| crystal | case | functional | remark | ¹⁷O quadrupolar coupling constant C_Q [MHz] | spin-up minus spin-down electron count in the atom's Voronoi cell [electrons] |
|---|---|---|---|---|---|
| θ-aluminum(III) oxide | F atom occupying an O lattice site adjacent to a Mg atom occupying an Al lattice site (F_O–Mg_Al), charge -1, spin 1/2, on the O site with 3 Al at a mean 1.83 Å and the Al site with 6 O at a mean 1.93 Å, about C1 symmetry, nucleus: O with 4 Al at 1.80 to 1.98 Å, 1.8 Å from the atom with the most spin | r²SCAN on HSE06 geometries | this charge is never the stable one | -0.43 | 0.045 |